First-principles data

Mo2 N1 (Pbcn, No. 60); r2SCAN; average QTAIM charge of Mo: 0.77 e; average QTAIM charge of N: -1.54 e
Mg8 Ni4 Y1 (I4/mmm, No. 139); r2SCAN; average QTAIM charge of Y: 1.40 e; average QTAIM charge of Mg: 1.31 e; average QTAIM charge of Ni: -2.97 e
C3 Cr2 Ge3 Ta4 (C2/c, No. 15); r2SCAN; average QTAIM charge of Ta: 1.55 e; average QTAIM charge of Cr: 1.01 e; average QTAIM charge of Ge: -0.85 e; average QTAIM charge of C: -1.88 e
Al3 Sc1 (P6₃/mmc, No. 194); r2SCAN; average QTAIM charge of Sc: 1.28 e; average QTAIM charge of Al: -0.43 e
Mg3WN3 (Cmcm); r2SCAN; average QTAIM charge of Mg: 1.70 e; average QTAIM charge of W: 1.00 e; average QTAIM charge of N: -2.04 e
Co2 Ru1 Ta1 (P4/mmm, No. 123); r2SCAN; average QTAIM charge of Ta: 1.28 e; average QTAIM charge of Co: -0.27 e; average QTAIM charge of Ru: -0.73 e
Mo1 Ta2 V1 (Fm3̄m, No. 225); r2SCAN; average QTAIM charge of Ta: 0.25 e; average QTAIM charge of V: 0.44 e; average QTAIM charge of Mo: -0.94 e
Al1 Mg1 S4 Ti1 (Imma, No. 74); r2SCAN; average QTAIM charge of Mg: 1.68 e; average QTAIM charge of Al: 2.36 e; average QTAIM charge of Ti: 1.75 e; average QTAIM charge of S: -1.45 e
Mg1 Pd2 Zn2 (C2/m, No. 12); r2SCAN; average QTAIM charge of Mg: 1.59 e; average QTAIM charge of Pd: -0.94 e; average QTAIM charge of Zn: 0.14 e
Al2 C1 Cr1 Ta3 (Fd3̄m, No. 227); r2SCAN; average QTAIM charge of Ta: 0.84 e; average QTAIM charge of Cr: -1.17 e; average QTAIM charge of Al: 0.35 e; average QTAIM charge of C: -2.06 e
Er3 Ho1 Li4 S8 (R3̄m, No. 166); r2SCAN; average QTAIM charge of Li: 0.91 e; average QTAIM charge of Ho: 1.95 e; average QTAIM charge of Er: 1.96 e; average QTAIM charge of S: -1.43 e
Cl1 I3 Pb2 (P3̄m1, No. 164); r²SCAN+rVV10; average QTAIM charge of Pb: 1.08 e; average QTAIM charge of I: -0.49 e; average QTAIM charge of Cl: -0.68 e